Simulation summary

rutile tin dioxide (+2.25% shear strain between [100] and [001]) was studied in rigid-ion Morse (force field), where its energy relative to the unstrained cell equals 2.371 meV/atom and its shear stress equals 2.820 GPa. An atomically thin sheet of MgPbO2 (-3% biaxial strain in its plane) was studied in RPBE, where its energy relative to the unstrained cell equals 21.06 meV/atom and its mean in-plane stress, positive in tension equals -2.881 N/m. Within PBE+D3(BJ), triclinic NaH4N3C3O4 [#2] (-1% uniaxial strain along [001]) is found to have an energy relative to the unstrained cell of 0.301 meV/atom and a uniaxial stress, positive in tension of -0.840 GPa. Within DFT-r2SCAN, SrPbGe2O6 [P4/mmm] (+2.25% uniaxial strain along [001]) is found to have an energy relative to the unstrained cell of 4.138 meV/atom and a uniaxial stress, positive in tension of 5.290 GPa. vacancy-ordered double perovskite cesium hexachloroplumbate(IV) [#225] (+1.5% uniaxial strain along [111]) was studied in DFT-PBE, where its energy relative to the unstrained cell equals 0.181 meV/atom and its uniaxial stress, positive in tension equals 0.176 GPa. Na6SnWO8 [P2] (-1.2% biaxial strain in the (001) plane) was studied in PET-MAD-S 1.6 (machine-learned potential), where its energy relative to the unstrained cell equals 2.152 meV/atom and its mean in-plane stress, positive in tension equals -2.434 GPa. Within PET-OMat-S (machine-learned potential), PtPdSi2 [Pmn21] (-1% biaxial strain in the (001) plane) is found to have an energy relative to the unstrained cell of 2.348 meV/atom and a mean in-plane stress, positive in tension of -2.381 GPa. orthorhombic GeSi2O6 [#21] (+0.5% uniaxial strain along [100]) was studied in rigid-ion Morse (force field), where its energy relative to the unstrained cell equals 0.137 meV/atom and its uniaxial stress, positive in tension equals 0.594 GPa. Within DFT (LDA), InSc2AlN4 [P-4m2] (-0.75% biaxial strain in the (001) plane) is found to have an energy relative to the unstrained cell of 0.555 meV/atom and a mean in-plane stress, positive in tension of -0.916 GPa. rhombohedral Pb4Sn3Se7 [#166] (+1% biaxial strain in the (0001) plane) was studied in MACE-MPA-0 (machine-learned potential), where its energy relative to the unstrained cell equals 0.977 meV/atom and its mean in-plane stress, positive in tension equals 0.535 GPa. An atomically thin sheet of NbMo2ReS8 (+2% biaxial strain in its plane) was studied in PET-OMAD-S (machine-learned potential), where its energy relative to the unstrained cell equals 10.37 meV/atom and its mean in-plane stress, positive in tension equals 2.787 N/m. orthorhombic Ba2ZrTiO6 [#25] (-0.5% biaxial strain in the (010) plane) was studied in DFT-PBE, where its energy relative to the unstrained cell equals 0.695 meV/atom and its mean in-plane stress, positive in tension equals -1.307 GPa.